First-principles data

- cubic BaPtAs (001), 6.7 Å film: BLYP WF 2.7 eV
- TaNbP2 (tantalum niobium phosphide) (space group Imm2), (010)-oriented surface, 6.7 Å film: PBE WF 4.7 eV
- NbWS2Se2 (space group Cm), two-dimensional (2D) nanosheet, 1 layer: LDA (remark: doubtful) WF 5.8 eV
- ScVB2 (space group P21/m), (010) surface, 6.1 Å film: PBE WF 3.6 eV
- Ag (space group Fm-3m), (111) surface, 9.6 Å film: PBE WF 4.4 eV; vs experiment: work function = 4.5 eV (single crystal, (111) face, 298 K, UPS secondary electron cutoff)
- W3Ge2Si4 (space group Fmm2), (100) surface, 6.9 Å film: PBE WF 4.3 eV
- Ta (110) (space group Im-3m), 11.7 Å film: PW91 WF 4.8 eV; vs experiment: work function = 4.8 eV (bcc, single crystal, (110) face, thermionic emission)
- RuPd2NiGe2 (ruthenium palladium nickel germanide) (space group P-4m2), (001)-oriented surface, 19.5 Å film: PBE WF 4.6 eV
- Li2Mo6P3Cl3 (space group Pm), two-dimensional (2D) nanosheet, 2 layers: PBE+D3(BJ) (remark: doubtful) WF 4.3 eV
- TiTaAl4 (space group Amm2), (010) surface, 7.7 Å film: r2SCAN WF 4.4 eV
- W (110) (space group Im-3m), 9.0 Å film: PBE WF 4.8 eV; vs experiment: work function = 5.25 eV (bcc, single crystal, (110) face, field emission retarding potential)
- ThCd3 intermetallic, (0001) surface slab, about 10 Å thick, with Hg for the outermost Cd: PBEsol WF 3.6 eV
- Ni3In2Bi2 intermetallic (space group C2/m), (110)-oriented surface, 4.0 Å film: PBE WF 4.0 eV
- NiSb2 (space group Pnnm), (010) surface, 15.7 Å film: r2SCAN WF 4.6 eV
- FeNiB2 (iron nickel boride) (space group P2_1/m), (010)-oriented surface, 9.1 Å film: rev-vdW-DF2 WF 5.5 eV
- L12 PtNi3 (111), 8.4 Å film: LDA WF 5.3 eV
- Cu2NiSn (space group Pmmn), (100) surface, 6.4 Å film: PBEsol WF 4.7 eV
- WMo intermetallic (space group P2_1/m), (001)-oriented surface, 20.7 Å film: PBE WF 4.1 eV
- CSi3 (11-20) (space group P3m1), 5.1 Å film: PBEsol WF 5.1 eV
- D019 Ti3Ga (0001) (space group P6_3/mmc), 11.5 Å film: r2SCAN WF 4.1 eV
- WMoC (tungsten molybdenum carbide) (space group P2_12_12), (001)-oriented surface, 18.1 Å film: PBEsol WF 4.4 eV
- CoCu intermetallic (space group P6_3/mmc), (10-10)-oriented surface, 4.3 Å film: PBE WF 4.8 eV
- L11 NiCu (space group R-3m), (10-10) surface, 5.8 Å film: optB86b-vdW WF 4.9 eV
- Cu3Sb, (100) film, about 9 Å thick: r2SCAN WF 4.4 eV
- SnCuO2 (tin copper oxide) (space group P4mm), two-dimensional (2D) nanosheet, 1 layer: PBE+D3 (remark: doubtful) WF 5.0 eV
- GeSi3C (010) (space group Cm), 5.3 Å film: PBE WF 4.7 eV
- HfSeTe (space group P3m1), two-dimensional (2D) nanosheet, 2 layers: LDA WF 5.2 eV
- FeS (iron sulfide) (space group P4/nmm), two-dimensional (2D) nanosheet, 3 layers: LDA (remark: doubtful) WF 4.8 eV
- AgPb intermetallic (space group Pm-3m), (110)-oriented surface, 15.5 Å film: LDA WF 4.3 eV
- eta2-AlCu (100), 15.9 Å film: PBE WF 4.0 eV
- LuH2 (lutetium hydride), (111) surface slab, about 14 Å thick, with I for the outermost H: PBEsol WF 3.5 eV
- CaGa2Sb2 (calcium gallium antimonide) (space group R-3m), (11-20)-oriented surface, 6.5 Å film: LDA (remark: doubtful) WF 4.3 eV